DFT results

When the (100) surface of Ir8Pt [I4/mmm] (16.3 Å film) is calculated with PBEsol, the density of states within about 0.2 eV of the Fermi energy is 1.177 states/eV per atom.
When the (110) surface of La2PtAs [Cmcm] (8.1 Å film) is calculated with MGGAC, the density of states within about 0.2 eV of the Fermi energy is 0.672 states/eV per atom.
When the (1 1 0) face of tetragonal intermetallic CaY2Pd [No. 123] (d_slab = 10.0 Å) is calculated with r2SCAN (remark: doubtful), the density of states within about 0.2 eV of the Fermi energy is 0.902 states/eV per atom.
When the (0 1 0) face of monoclinic intermetallic Zr2RhAu6 [No. 12] (d_slab = 7.7 Å) is calculated with SCAN+rVV10, the density of states within about 0.2 eV of the Fermi energy is 0.572 states/eV per atom.
When the (1 1 0) face of cubic intermetallic TiV2Ru [No. 216] (d_slab = 8.5 Å) is calculated with PBEsol, the density of states within about 0.2 eV of the Fermi energy is 1.254 states/eV per atom.
We ran LDA on a slab cut parallel to the (100) plane of intermetallic BaPdSn3 (around 10 angstroms thick, outermost palladium swapped out for nickel) (remark: doubtful) and found that its density of states within about 0.2 eV of the Fermi energy is 0.547 states/eV per atom.
We ran r2SCAN on the (10-10) face of rhombohedral Al [No. 166] (d_slab = 10.7 Å) and found that its density of states within about 0.2 eV of the Fermi energy is 0.416 states/eV per atom.
When a slab cut parallel to the (001) plane of Mn4GeS8 (ca. 14 Å thick, in the ordered crystal's own setting) is calculated with PBEsol, the density of states within about 0.2 eV of the Fermi energy is 0.410 states/eV per atom, the spin polarisation near the Fermi level is 55.31 % and the maximum atom-resolved spin moment is 1.375 μ_B.
When the (0 0 1) face of tetragonal hafnium manganese phosphide HfMn4P2 [No. 136] (d_slab = 9.0 Å) is calculated with PBEsol, the density of states within about 0.2 eV of the Fermi energy is 0.821 states/eV per atom.
When the (001) surface of Y3Sc2 [C2/c] (4.1 Å film) is calculated with N12, the density of states within about 0.2 eV of the Fermi energy is 2.441 states/eV per atom.
When YbSn3 [Pm-3m] is calculated with PBEsol (remark: doubtful), the density of states within about 0.2 eV of the Fermi energy is 0.258 states/eV per atom and the Fermi-surface average of vF is 7.428 10⁵ m/s.
When the (1 0 0) face of monoclinic intermetallic Pt3Au2Cu4 [No. 12] (d_slab = 8.0 Å) is calculated with HSE06, the density of states within about 0.2 eV of the Fermi energy is 0.282 states/eV per atom.
We ran PBEsol on the (10-10) face of rhombohedral Sc2SbS [No. 166] (d_slab = 9.9 Å) and found that its density of states within about 0.2 eV of the Fermi energy is 0.569 states/eV per atom.
We ran LDA on orthorhombic iridium aluminum oxide IrAlO4 [No. 65] and found that its density of states within about 0.2 eV of the Fermi energy is 0.402 states/eV per atom.
When the (0 1 0) face of orthorhombic zirconium vanadium nitride Zr2VN3 [No. 71] (d_slab = 4.5 Å) is calculated with LDA, the density of states within about 0.2 eV of the Fermi energy is 0.656 states/eV per atom, the spin polarisation near the Fermi level is 21.47 % and the maximum atom-resolved spin moment is 0.539 μ_B.
We ran r2SCAN on a slab cut parallel to the (0001) plane of barium molybdenum telluride BaMo3Te3 (around 11 Å in thickness) and found that its density of states within about 0.2 eV of the Fermi energy is 0.489 states/eV per atom.
We ran HISS on the (110) surface of Hf2ZnIn [P4/mmm] (10.7 Å film) and found that its density of states within about 0.2 eV of the Fermi energy is 0.765 states/eV per atom.
When the (1 1 0) face of tetragonal intermetallic Ni3Fe [No. 123] (d_slab = 7.0 Å) is calculated with BEEF-vdW, the density of states within about 0.2 eV of the Fermi energy is 1.262 states/eV per atom, the spin polarisation near the Fermi level is -70.92 % and the maximum atom-resolved spin moment is 2.965 μ_B.
We ran PBEsol on the (11-20) face of hexagonal intermetallic CaYPd4Al2 [No. 187] (d_slab = 4.3 Å) (remark: doubtful) and found that its density of states within about 0.2 eV of the Fermi energy is 0.591 states/eV per atom.
We ran r2SCAN on the (1 0 0) face of orthorhombic WP2 (d_slab = 7.9 Å) and found that its density of states within about 0.2 eV of the Fermi energy is 0.725 states/eV per atom.
We ran GAM on the (110) surface of orthorhombic PtSi [Pnma] (4.5 Å film) (remark: doubtful) and found that its density of states within about 0.2 eV of the Fermi energy is 0.450 states/eV per atom.
When the (010) surface of Ti3Pt2PdZn2Al [Amm2] (12.8 Å film) is calculated with r²SCAN+SOC, the density of states within about 0.2 eV of the Fermi energy is 0.794 states/eV per atom.
When the (1 0 0) face of tetragonal LaNbPO [No. 129] (d_slab = 10.0 Å) is calculated with HISS, the density of states within about 0.2 eV of the Fermi energy is 0.273 states/eV per atom.
When the (1 1 0) face of orthorhombic intermetallic Mg2Sc3Ni2 [No. 65] (d_slab = 10.8 Å) is calculated with PBEsol, the density of states within about 0.2 eV of the Fermi energy is 1.046 states/eV per atom, the spin polarisation near the Fermi level is 11.07 % and the maximum atom-resolved spin moment is 0.328 μ_B.
We ran rMS-RPBEl on the (1 1 0) face of tetragonal intermetallic Ti2WAl [No. 123] (d_slab = 4.6 Å) and found that its density of states within about 0.2 eV of the Fermi energy is 1.166 states/eV per atom.
When the (0 1 0) face of monoclinic palladium nickel germanide PdNi2Ge2 [No. 6] (d_slab = 12.9 Å) is calculated with r²SCAN+rVV10, the density of states within about 0.2 eV of the Fermi energy is 0.464 states/eV per atom.
We ran SOGGA on YSc2Ir3 [P4/mmm] (remark: doubtful) and found that its density of states within about 0.2 eV of the Fermi energy is 0.291 states/eV per atom.
We ran LDA on the (1 0 0) face of tetragonal intermetallic LaBi3 [No. 139] (d_slab = 7.1 Å) (remark: doubtful) and found that its density of states within about 0.2 eV of the Fermi energy is 0.731 states/eV per atom.
When the (1 0 1) face of tetragonal calcium cobalt antimonide CaCo2Sb2 [No. 139] (d_slab = 11.8 Å) is calculated with PBEsol (remark: doubtful), the density of states within about 0.2 eV of the Fermi energy is 0.833 states/eV per atom, the spin polarisation near the Fermi level is 25.01 % and the maximum atom-resolved spin moment is 0.645 μ_B.
We ran PBEsol on the (1 0 0) face of tetragonal intermetallic Ca2Zn3 [No. 127] (d_slab = 14.1 Å) (remark: doubtful) and found that its density of states within about 0.2 eV of the Fermi energy is 0.671 states/eV per atom.
When Hf3Pt2PdZnIn2 [Amm2] is calculated with PBEsol, the density of states within about 0.2 eV of the Fermi energy is 0.292 states/eV per atom, the G_Hill is 71.29 GPa, the polycrystalline Young's modulus (Hill) is 185.7 GPa, the ν (Hill average) is 0.302, the longitudinal sound velocity vl (polycrystalline) is 4.304 km s⁻¹ and the transverse sound velocity vt of the polycrystalline aggregate is 2.291 km s⁻¹.
When the (11-20) surface of ScSe [P-6m2] (12.6 Å film) is calculated with r2SCAN, the density of states within about 0.2 eV of the Fermi energy is 0.758 states/eV per atom.